Simulation summary

crystal & space group & case & functional & result \\
\hline
NaHS & P4/nmm & - & HSE06+D3 & computed E_g 4.22 eV \\
intermetallic Ti12FeCo3 & C2/m & -3% (001) biaxial strain & r²SCAN & cell volume per atom 14.3 A^3/atom \\
AgCuHgGeS4 & Ama2 & - & HSE & average DOS within approximately ±0.4 eV of the Fermi level 0.183 states/eV per atom \\
Nb3VSe8 & P-6m2 & - & HSE06+D3(BJ) & enthalpy of formation -0.95 eV per atom \\